Simulation summary

According to r2SCAN, a nanosheet of WSTe (180°-twisted bilayer with S in the hollow position) (remark: doubtful) has a conduction band minimum below the vacuum level of 3.08 eV. According to optB88-vdW, a nanosheet of tungsten(IV) sulfide (bilayer, parallel stacking, S over W) (remark: doubtful) has a conduction band minimum below the vacuum level of 4.16 eV.